Formula	Space group	Functional	Energy of formation [eV/atom]
ordered AgIn0.5Ga0.5Se2	I-4	hybrid DFT (HSE06)	-0.57